DFT results

Within r2SCAN+D3(BJ)-ATM, BaSr2CaO4 (space group P4/mmm, No. 123) is found to have a formation energy of -2.94 eV/atom.